crystal & space group & case & functional & remark & result \\
\hline
hydroxylated anatase TiO$_{2}$(001) at a terminal OH coverage of 4.7 nm⁻² & - & O atom (in C4H11O3Ti; bonded to C and Ti, and to Ti of the surface) of the adsorbed product of the step O-Ti(OEt)3* + H2O → O-Ti(OH)(OEt)2* + EtOH (earlier: Ti(OEt)4 monomer binds at O-H and loses OEt as EtOH), adsorbed at a surface density of 0.78 × 10¹⁴ per cm² & r²SCAN ΔSCF on r²SCAN+rVV10 geometries & its lab check passed, but had no case like this; the real surface's full reconstruction is left out; the product may have lower forms & O 1s binding energy (referenced to the vacuum level of the adsorbate-free surface, calibrated to one measured line) 537.00 eV; E$_{B}$(O 1s) − E$_{B}$(substrate O 1s) 1.34 eV; O 1s CLS in the initial-state approximation, relative to the substrate peak 0.49 eV; O 1s core-level shift from the substrate line (final-state part only) 0.85 eV \\
N diffusion from a deeper to a shallower site at Al/Ru-terminated RuAl(110) & - & N overlayer of areal density 5.3 nm⁻² (4 atoms per cell), most weakly held atom rising from its optimal site 2.15 to 4.3 Å beneath the surface to its optimal site no more than 2.15 Å beneath it, remainder left adsorbed & BEEF-vdW on rescaled rev-vdW-DF2 geometries & not checked against measurements & effective barrier for the overall process, ZPE not included 1.89 eV \\
bare TiN(100) & - & adsorbed atomic S, coverage 0.86 per nm² & r²SCAN on r²SCAN+rVV10 geometries & a bond of the surface opens & electron work function (EWF) with adsorbate 3.94 eV \\
palladium silicide (Pd$_{2}$Si) & P-62m, No. 189 & Na impurity, chemical potentials bounded by the elemental phases or spontaneous vacancy formation, competing compounds not considered & RPBE on r²SCAN geometries & not checked against measurements & equilibrium E$_{a}$ for interstitial diffusion from the ground-state site, Pd-rich 3.70 eV; equilibrium E$_{a}$ for interstitial diffusion from the ground-state site, Si-rich 3.46 eV \\
IrAl$_{3}$ (10-10) & P6$_{3}$/mmc, No. 194 & Na3As-type structure, 18.5 Å slab, relaxed in the 1×1 cell, a cut that shares one atomic plane's atoms between the two sides, with Al outermost on both sides, for the outermost Al atom & r²SCAN & - & out-of-plane displacement Δz from the bulk site (positive outward) -0.06 angstrom; lateral atomic relaxation from the bulk-truncated position 0.00 angstrom; partial charge from Bader analysis 1.38 e; minimum Al-Ir distance 2.45 angstrom \\
(0001) surface of β-Si$_{3}$N$_{4}$ terminated by F (6.0 nm⁻²) and NH (6.0 nm⁻²) & - & etch step (*N)2SiF2 + H2O(g) → (*N)SiF2(OH) + *NH (H2O breaking the Si-N back bond; once the site has reacted with 1 HF; the site also has a dative bond to *NH2), in-plane cell area of 1.50 nm² & rev-vdW-DF2//r²SCAN+rVV10 & not checked against measurements & adsorption energy E$_{ads}$ before reaction (negative = exothermic) -0.37 eV \\
aluminum nitride (AlN) & - & Al-site Na (NaAl), charge +2, spin 1, about C3v symmetry, nucleus: Al with 4 N at 1.89 Å, 6.08 Å from the atom with the most spin & HSE06 & the ground state is unsure; may be spin-contaminated & ²⁷Al quadrupolar coupling constant 0.59 MHz; spin-up minus spin-down electron count in the atom's Voronoi cell 0.004 electrons; integrated s spin density inside the atomic PAW sphere -0.001 electrons; N$_{p}$↑ − N$_{p}$↓ in the atom's PAW sphere 0.002 electrons; d-orbital spin population in the atom's PAW sphere 0.001 electrons \\
atomic N on clean non-crystalline Al$_{2}$O$_{3}$ & - & adsorbate surface density 0.90 × 10¹⁸ m⁻² & r²SCAN+rVV10 & one small patch, and a learned potential made the glass & surface distortion energy 0.75 eV; interaction energy between the deformed adsorbate and the deformed surface -1.97 eV; E$_{c}$^nl contribution to E$_{ads}$ -0.06 eV; ΔZPE of adsorption 0.08 eV; highest harmonic wavenumber of the adsorbate 901 cm^-1 \\
H at an O vacancy site in amorphous In Mg oxide with In and Mg in the atomic ratio 5:1 & - & average over sites & HSE06 (relaxed in HSE06) & a learned potential made the glass; not checked against measurements; the RPA puts such levels lower in energy; only 6 of 12 sites gave a value; leaves out sites that trap nothing, so probably too deep for the whole film; some of its traps are shallow in r2SCAN, and may ionise in a larger cell & trap depth E$_{c}$ − E$_{t}$ (1+/1-) -1.01 eV; E$_{C}$ − ε(+1/-1) after any downhill hop in each charge state -1.11 eV \\
Ga-Zn-O in the amorphous phase (Ga:Zn at. ratio 1:5) & - & O atom (neighbours Zn at 1.88 Å (which has 3 O), Ga at 1.94 Å (4 O), Zn at 2.13 Å (5 O), Zn at 2.15 Å (4 O); 2.12 Å from the defect) at an O vacancy (charge +2; the missing O was bonded to 4 Zn; nearest metals Zn at 1.9 Å, Zn at 2.0 Å, Zn at 2.3 Å, Zn at 2.4 Å and Ga at 2.9 Å) & r²SCAN & not checked against measurements; a learned potential made the glass; without the cell's charged background, about 0.2 eV higher per unit of positive charge; with the core hole its sign may differ & initial-state O 1s binding energy relative to the average for oxygen in the defect-free film 0.73 eV; initial-state O 1s core-level shift (CLS) from the same atom's binding energy in the pristine structure 0.77 eV \\
hydrogen-passivated Si(100)-2×1 surface with one hydrogen atom on each dimer atom & - & etch step (*Si)2(*SiH)SiBr + HBr(g) → (*Si)(*SiH)SiBr2 + *SiH (HBr breaking the Si-Si back bond), in-plane cell area of 1.18 nm² & r²SCAN+rVV10 & - & equilibrium length of the product's new Si-Br bond 2.26 angstrom; equilibrium length of the product's new Si-H bond 1.50 angstrom \\
gas-phase reaction Mo(N(CH3)2)4 + cyclo[OSiH2OSiH2] → Mo(OSiH2OSiH2N(CH3)2)(N(CH3)2)3 & - & second reactant: a molecular model of a siloxane ring of two Si; surface modeled: silica & PW6B95-D3(BJ)//ωB97X-D3(BJ) & not checked against measurements; part of the path wasn't followed, so the barrier may be higher & TS enthalpy at 298 K relative to separated reactants (singlet pathway, step 2 of 2) -73.2 kJ/mol \\
HfS2 (P-3m1) with Cl on 2.08% of the S sites (6.2×10²⁰ cm⁻³) & - & bulk layered crystal, periodic array of neutral dopants, at the undoped r2SCAN+rVV10 lattice, no spin-orbit coupling & r²SCAN on r²SCAN+rVV10 geometries & not checked against measurements & E$_{F}$ − E$_{C}$ (undoped host with the same number of electrons in jellium) 0.112 eV \\
gas-phase addition Mo((CH3)3CN)2(N(CH3)2)2 + SiH4 → MoH(SiH3NC(CH3)3)((CH3)3CN)(N(CH3)2)2 & - & - & ωB97X-D3(BJ) & - & partial charge on the product's molybdenum atom (Hirshfeld scheme) 0.73 e; partial charge on the product's silicon atom (Hirshfeld scheme) 0.22 e \\
amine-functionalized monoclinic HfO$_{2}$(001) bearing 3.8 bridging NH$_{2}$ and 3.8 bridging OH groups per square nanometer & - & surface Hf atom (bonded to 6 O; 1.7 Å below the adsorbate-free surface's top heavy atom) beside intact adsorbed hexafluoroacetylacetone (enol), adsorbed at a surface density of 0.95 × 10¹⁴ per cm² & PBEsol ΔSCF on r²SCAN+rVV10 geometries & its lab check passed, but had no case like this; the surface is metastable, as it has a lower form; at best metastable, as a reacted form is lower; a bond of the surface opens; less sure for a transition metal in a compound & E$_{B}$(Hf 4f7/2) − E$_{B}$(substrate Hf 4f7/2) 0.05 eV \\
4H-SiC & P63mc & C on Si's site next to vanadium (V, which isn't a vacancy) on Si's site, 4H polytype, charge 0, C1 symmetry, local vibrational mode: the highest of 6, mostly of atoms other than the defect's C, in a phonon gap & r²SCAN & its lab check passed, but had no case like this & vibrational frequency in the harmonic approximation 710 cm^-1; ω$_{harm}$ (96-site cell, 1 k-point) 706 cm^-1; vibrational frequency in the harmonic approximation with the defect's C labelled as ¹³C rather than ¹²C 709 cm^-1; wavenumber ν̃ in the harmonic approximation (C-13 replacing one C-12 atom 1.67 Å away from the defect's C) 704 cm^-1 \\
exchange reaction SiH(CH$_{3}$)$_{3}$(g) + SiCl(CH$_{3}$)$_{3}$(g) → SiHCl(CH$_{3}$)$_{2}$(g) + Si(CH$_{3}$)$_{4}$(g) & - & - & PBE0-D3(BJ)//ωB97X-D3(BJ) & not checked against measurements & TS enthalpy at 298 K relative to separated reactants (singlet pathway, step 1 of 2) 214.3 kJ/mol \\
diffusion of the interstitial H along the coincidence interface of Si-terminated CoSi2(111) with Ti(0001) & - & matched at 7:12 surface cells, rotated by 10.9°, Ti strained by -2.2% and -2.2% & RPBE & the same calculation in r2SCAN missed its lab check; an idealized interface; the defect probably lies lower away from the interface; not relaxed in its magnetic state; the interface was relaxed in a higher electronic state & activation energy for migration along [-101] 0.86 eV; activation energy for migration along [1-21] 0.86 eV; minimum migration barrier over directions, relative to the bulk value 0.65 eV; migration barrier in the easiest direction minus the bulk's, plus the segregation energy -0.72 eV \\
Al(iPr-amd)(C$_{2}$H$_{5}$)$_{2}$* → Al(C$_{2}$H$_{5}$)$_{2}$* + iPr-amd* on NiAl(100) (Al-terminated) & - & iPr-amd: N,N'-diisopropylacetamidinate & harmonic transition-state theory on optB88-vdW//rev-vdW-DF2 & the same calculation in rev-vdW-DF2 missed its lab check on barriers & lg(k$_{rev}$/s⁻¹) at 300 °C, site-normalised, unit coverages 1.7; log10 of the probability of reaction per surface impingement from the gas at 300 °C 0.0 \\
Si0.5Ge0.5(100)-(2×1), with one Cl on each dimer atom & - & etch step (*Si)2SiCl2 + Cl(g) → (*Si)SiCl3 + *Si• (Cl• breaking the Si-Si back bond; once the site has reacted with 1 Cl2), at a site where one Si atom starts bonded to Cl at 2.04, Cl at 2.06, Si at 2.33, Si at 2.34 Å, 1.22 nm² cell & r²SCAN+rVV10 & not checked against measurements; includes the strain of a crowded layer; one random arrangement of the alloy; without the halogen atom's spin-orbit coupling & E$_{ads}$ before reaction (negative = bound) -0.43 eV \\
In-Zn-O in the amorphous phase (In:Zn at. ratio 1:2) & - & O atom (bonded to 2 In and 2 Zn; 3.39 Å from the defect) at an O vacancy (charge 0; the missing O was bonded to 2 In and 1 Zn; nearest metals In at 1.6 Å, Zn at 1.6 Å, In at 2.1 Å, Zn at 2.9 Å and Zn at 3.2 Å) & r²SCAN & such values missed their lab check; a learned potential made the glass & C_Q (e²qQ/h) of ¹⁷O 1.09 MHz; asymmetry parameter of the nuclear quadrupole interaction 0.82 \\
YAG (yttrium aluminum garnet) & Ia-3d, No. 230 & Ni interstitial (Ni$_{i}$) & r²SCAN with HSE06 band edges & a lower state may be missing & ZPL of the conduction-band-to-defect transition (initial charge state +2) 3.14 eV; lattice relaxation energy for electron capture by the +2 charge state 1.79 eV; average phonon energy ⟨ħω⟩ for electron trapping at a defect of charge +2 47 meV; classical barrier for nonradiative electron capture in the +2 charge state 0.25 eV; photoluminescence linewidth at room temperature for recombination of a conduction-band electron with the defect in charge state +2 0.81 eV \\
elementary step N$_{2}$H$_{4}$* + O* ⟶ NH$_{2}$NH* + OH* on O-precovered Ru(10-15) at 8.9 O per nm² & - & A = 1.35 nm² & harmonic transition-state theory on rev-vdW-DF2 & this method missed its lab check on clean surfaces' barriers; the layer rearranges into a higher form than its reference, and a lower one may exist; the search may have missed a lower arrangement of the layer & log10(k$_{f}$/s⁻¹) at 200 °C, per site at unit coverages 8.9; log10(k$_{f}$/s⁻¹) at 300 °C, per site at unit coverages 9.5; log10(k$_{f}$/s⁻¹) at 400 °C, per site at unit coverages 9.9; lg(k$_{rev}$/s⁻¹) at 300 °C, site-normalised, unit coverages 9.2 \\
tantalum trialuminide (TaAl$_{3}$) & I4/mmm, No. 139 & TiAl3-type (D022) structure, pulled in tension along [001] under a constant hydrostatic pressure of 4 GPa, other stresses allowed to relax, with stress and strain zeroed at the pressurized state & r²SCAN & past the first instability in r2SCAN & d$_{min}$(Ta–Al) at peak stress (neighbor pairs of the unstrained lattice) 2.63 angstrom; maximum Ta–Al bond length at peak stress (bonds as defined in the unstrained crystal) 3.22 angstrom; smallest aluminum–aluminum separation at maximum stress between atoms that were neighbours at zero strain 2.63 angstrom; longest Al–Al bond length at peak stress (bonds as defined in the unstrained crystal) 3.22 angstrom \\
zinc-blende GaAs & F-43m & Ir on Ga's site, charge 0, spin 1, about Cs symmetry, nucleus: Ir with 4 As at 2.38 to 2.41 Å, part of the defect and with the most spin & DD-PBE0 on HSE06 geometries & transition-metal guests' couplings missed their lab check; the ground state is unsure; much of the isotropic part may be the PAW potential's error; the PAW potential made test molecules' isotropic parts too large; the orbital term is left out, and may be large; the isotropic part lacks core polarization & isotropic ¹⁹³Ir hyperfine coupling a -25.5 MHz \\
In-Ga-O in the amorphous phase (In:Ga at. ratio 1:2) & - & O atom (bonded to 3 Ga at 1.86 to 1.95 Å), undefected host, quenched structure no. 4 & LAK on r²SCAN geometries & such values missed their lab check; a learned potential made the glass & C_Q (e²qQ/h) of ¹⁷O 3.75 MHz \\
short-circuited Pd(001)/PbZr$_{0.5}$Ti$_{0.5}$O$_{3}$(001)/Pd(001) capacitor with a tetragonal P4mm film & - & 17 cation planes, PbO-ended, ordered alloy, face-centred cubic Pd adopting the film's in-plane lattice, monodomain & TASK on r²SCAN+rVV10 geometries & not checked against measurements; an interface reacted & E$_{z}$ in the film (+z along the out-of-plane polarization) 0.7 MV/cm \\
wurtzite ZnO(10-10) face after fluorination to 11.9 F atoms per nm² & - & Si atom (in Cl3Si; bonded to 3 Cl, and to O of the surface) of reacted SiCl4 (split into Cl3Si (on O) and Cl (on Zn)), adsorbed at a surface density of 0.75 × 10¹⁴ per cm² & HSE06 ΔSCF on r²SCAN+rVV10 geometries & its lab check passed, but had no case like this; the surface is metastable, as it has a lower form; other products may be lower & Si 2p3/2 binding energy (referenced to the vacuum level of the adsorbate-free surface, calibrated to one measured line) 110.17 eV \\
threefold-coordinated Si with back bonds to one Ge, one O and one Si near the interface of HfO$_{2}$/SiO$_{2}$ on Si-strained Si$_{0.5}$Ge$_{0.5}$(001) & - & 0.4 Å into the Si0.5Ge0.5 from interface 4, the lower (001) face of Si0.5Ge0.5 against SiO2, total charge 0, reaction: Si-H + H′2 → Si-H′ + HH′ & r²SCAN & one path at one site in one model; the same calculation in HSE06 missed its lab check & forward reaction barrier 2.32 eV \\
hydroxylated (101) surface of α-cristobalite SiO$_{2}$, 4.9 OH nm⁻², all single silanols & - & reaction O-Si(OEt)3* → O-SiH(OEt)2* + MeCH=O (β-hydride elimination; following O-H* + Si(OEt)4 → O-Si(OEt)3* + EtOH; the grafted Si is bonded to one O of the surface), surface supercell of 1.63 nm² & r²SCAN+rVV10 & not checked against measurements & ΔE$_{rxn}$ (separated products) 2.34 eV; reaction energy ΔE before by-product desorption, products adsorbed 1.92 eV; desorption energy of the gas-phase product 0.42 eV \\
amorphous In-Ga-Zn oxide (In:Ga:Zn = 2:1:1) & - & O atom (neighbours Ga at 1.89 Å (which has 4 O), In at 2.14 Å (5 O), In at 2.15 Å (5 O); 2.33 Å from the defect) at an O vacancy with one H 3.7 Å away (charge -1; as H on metal; the missing O was bonded to 1 In, 1 Ga and 1 Zn; the metals nearest to the vacant site are In at 2.2 Å, In at 2.6 Å, Ga at 3.3 Å, Zn at 3.6 Å and Ga at 3.8 Å) & HSE06 ΔSCF on r²SCAN geometries & not checked against measurements; a learned potential made the glass; it may ionize in a larger cell; metals trap two of the electrons, and in HSE06 such forms are almost never as stable as charge +1; includes a lasting rearrangement of the glass; without the cell's charged background, about 0.2 eV higher per unit of positive charge & O 1s chemical shift in binding energy, referenced to the average of all O sites in the defect-free film 0.28 eV \\
amorphous HfO$_{2}$ film on amorphous SiO$_{2}$ & - & O atom (bonded to 4 Hf at 2.06 to 2.44 Å; 4.1 Å from the defect's centre; 2.8 Å into the amorphous HfO2 from the interface) at interstitial O (charge -2; 0.3 Å into the amorphous SiO2 from the interface) in a stack & PBEsol ΔSCF on HSE06 geometries & atoms' shifts narrowly missed their lab check; one small model of the interface; includes a wider rearrangement of the stack; atoms move off their sites & defect-induced shift in the O 1s binding energy of the same atom 0.06 eV; O 1s initial-state shift referenced to the same atom without the defect -0.03 eV; final-state component of the O 1s CLS vs. the same atom in the defect-free cell 0.09 eV \\